We ran HISS on the point defect V_{P} in zinc-blende InP (F-43m) (total spin moment of 1 μB in the +2 charge state and 0 μB in the +1 charge state) (remark: one charge is never the lowest (negative U); such values missed their lab check) and found that its vertical emission energy for radiative electron capture at charge state +2 is 0.71 eV and its E_abs for hole photoemission to the valence band from q = +2 (vertical) is 1.02 eV.
When a top Ti atom (originally bonded to 4 O and 2 F) on fluorinated anatase TiO2 (101) slab with 10.3 F atoms per square nanometre (surface area of 1.16 nm² per cell) is calculated with r2SCAN+rVV10, the atomic charge of Ti from Bader analysis is 2.42 e and the smallest bond length linking the titanium atom to the surface is 1.93 Å.
We ran transition-state theory on r2SCAN+rVV10 on MoO2Cl2 adsorbed on bare C54-TiSi2(001) (1.57 nm² cell, gas at 10 Pa) (remark: not checked against measurements; the slab has a lower form) and found that its log10(equilibrium coverage) of the molecularly adsorbed species at 250 °C, as a fraction of sites and with reactions neglected is 0.0.
We ran DD-PBE0 on O_i in a-In-Ga-Zn-O (In:Ga:Zn = 1:3:6) (at a site where it rests at charge 0 as a peroxide ion, with O bonded to Ga at 2.25 Å, In at 2.27 Å, and O bonded to Ga at 1.92 Å, Zn at 2.03 Å, Zn at 2.27 Å) (remark: a learned potential made the glass; not checked against measurements, and a related check on crystals missed; a single hole may be bound too weakly; one site in one model) and found that its correlation energy U including structural relaxation is -0.68 eV.
We ran r2SCAN+rVV10//rev-vdW-DF2 on RhAl(110) slab, Al/Rh-terminated, with adsorbed atomic Si (remark: the same calculation in rev-vdW-DF2 missed its lab check) and found that its formation energy (reference species: SiH4(g), H2(g)) is -0.41 eV.
We ran RPBE//rev-vdW-DF2 on the elementary step CCHC(CC)CHCHCC* + * → CCHCCHCHCC* + C2* on Ru(0001) (remark: not checked against measurements) and found that its reaction energy for separately adsorbed reactants and products is 0.06 eV.
When an O atom (bonded to 2 Ga and 2 Zn; to 1 Ga and 3 Zn without the defect; 2.36 Å from the defect) at interstitial H (charge -1; as H on metal; nearest metals Ga at 1.7 Å, Zn at 1.7 Å, Zn at 2.8 Å, Ga at 3.1 Å and Zn at 3.2 Å) in amorphous InGaZnO4 is calculated with DFT-r2SCAN (remark: not checked against measurements; a learned potential made the glass; usually not the lowest form at this charge; without the cell's charged background, about 0.2 eV higher per unit of positive charge; with the core hole its sign may differ), the O 1s BE shift (initial state only) vs. mean O BE of the defect-free film is -0.46 eV and the O 1s BE shift (initial state only, same atom, defective minus pristine) is -0.41 eV.
When the second transition state of In-Sb bond rupture in the wet etching of InSb by aqueous OH⁻ (cluster model InCl2(H2O)-SbH2) (3 further explicit waters, etchant at 1 mol/L, hydrolysis; at this point: H transfer) is calculated with ωB97M-V/SMD//B3LYP-D4, the Wiberg bond index (WBI) for the In-Sb bond to the departing group is 0.04, the IAO partial charge of the central In is 1.32 e and the leaving-antimony IAO charge is -0.19 e.
We ran r2SCAN with HSE06 band edges on Zn on In's site in wurtzite InN (P63mc) (remark: this method missed its lab check) and found that its highest stable charge state is 0.00 e and its lowest charge state that is stable is -1 e.
We ran DFT-HSE06 on the As_{Si}–N_{i} complex in 4H-CSi (P6_3mc) (4H polytype, charge +1, spin 1/2, on the quasi-cubic site of Si, about C1 symmetry, nucleus: C with 3 Si at 1.87 to 1.92 Å and 1 As at 1.89 Å, 2.84 Å from the atom with the most spin) and found that its principal ¹³C hyperfine coupling constant of smallest magnitude is 10.3 MHz, its A(¹³C) principal value (second largest in magnitude) is 10.5 MHz, its ¹³C hyperfine tensor eigenvalue with the largest absolute value is 19.4 MHz and its core-polarization contribution to the ¹³C isotropic hyperfine coupling constant is -2.59 MHz.
We ran RPBE//r2SCAN+rVV10 on the reaction GeH4(g) + H* → GeH3* + H2(g) (exchange with a surface group; the two bonds swap partners) at a surface Si atom on H-covered Si(001)-2×1, strained by −3.0% in its plane (2.22 nm² cell) (remark: not checked against measurements) and found that its energy of adsorption before reaction, with negative values for bound states is 0.17 eV, its reaction energy ΔE, separated reactants → separated products is -0.05 eV, its E_rxn with the gaseous product still adsorbed, relative to the separated reactants is -0.02 eV and its energy cost of desorbing the gaseous product from the surface is -0.03 eV.
We ran HISS on Ga on Hf's site in HfZrO4 (Pc) (net spin 1 μB at charge -2 and 0 μB at charge -3) (remark: one charge is never the lowest (negative U); the same atoms are lower as another defect; such values missed their lab check) and found that its vertical photoionisation energy for electron release from charge state -3 is 2.11 eV.